[HSE06] ordered AlAs0.25Sb0.75 [P3m1], (11-20) face, 4.3 Å thick film: calculated VBM–CBM gap = 2.23 eV
[rev-vdW-DF2] CaTiF6, (001) film, about 8 Å thick, with Br for the outermost F: calculated VBM–CBM gap = 2.67 eV
[HSE03] Cs2ThI6 [Fm-3m], (111) surface, 6.9 Å film: calculated VBM–CBM gap = 4.06 eV
[HSE06] Au7Ag2 [P-31m], (10-10) face, 8.6 Å thick film: calculated VBM–CBM gap = 0.00 eV
[PBEsol] LaAgAsF, (100) slab, thickness: approx. 8 Å, indexing: ordered cell, substitution: Br for outermost F: calculated VBM–CBM gap = 0.00 eV
[HSE06] SrMgSe2 [R-3m]: calculated VBM–CBM gap = 3.19 eV
[GW (G0W0 from r2SCAN)] In3P2Sb [Cmc21], (110) surface, 4.2 Å film: calculated VBM–CBM gap = 3.26 eV
[r2SCAN] Sc5C [R-3m], (11-20) face, 4.9 Å thick film: calculated VBM–CBM gap = 0.00 eV
[TASK] potassium cyanamide (K2CN2) [C2/m], (100) face, 10.9 Å thick film (remark: doubtful): calculated VBM–CBM gap = 3.07 eV
[HSE06] NbPd2 [I4/mmm], (110) face, 9.4 Å thick film: calculated VBM–CBM gap = 0.00 eV
[vdW-DF2] LuZnSn2 [P4/nmm], (100) face, 4.3 Å thick film: calculated VBM–CBM gap = 0.00 eV
[r2SCAN+D3(BJ)] Sn3Si6C [Imm2]: calculated VBM–CBM gap = 0.00 eV